With SCAN, we obtain for Co3PtSi8 (space group Pm-3m, No. 221) (remark: doubtful: it includes the strain energy of another functional's geometry) an enthalpy of mixing ΔH_mix from the Fm-3m end members CoSi2 and PtSi2 of 0.826 meV per atom.
With PET-OMat-S (machine-learned potential), we obtain for CoPtSi4 (space group P4/mmm, No. 123) (remark: doubtful: the cell and its end members may not have kept one structure) an enthalpy of mixing ΔH_mix from the Fm-3m end members CoSi2 and PtSi2 of -27.88 meV per atom.
Calculations on CoPt3Si8 (space group Pm-3m, No. 221) with SCAN (remark: doubtful: it includes the strain energy of another functional's geometry) yield an enthalpy of mixing ΔH_mix from the Fm-3m end members CoSi2 and PtSi2 of -10.51 meV per atom.